{"formula": "AlSb", "sg": "F-43m", "case": "at 8 GPa", "xc": "GW (G₀W₀@PBE)", "calculated energy band gap [eV]": 1.53, "lab value": "AlSb (zincblende, F-43m) at ambient pressure: band gap 1.62 eV"}
{"formula": "Al2InP2As", "sg": "I-4m2", "xc": "GW (G₀W₀@PBE)", "calculated energy band gap [eV]": 2.13}
{"formula": "defect chalcopyrite mercury gallium telluride", "sg": "I-4", "xc": "r2SCAN", "calculated energy band gap [eV]": 1.13}
{"formula": "rutile stannic oxide", "sg": "P42/mnm", "xc": "HSE06@PBE", "calculated energy band gap [eV]": 2.72, "lab value": "band gap 3.5 eV (n-type electrode)"}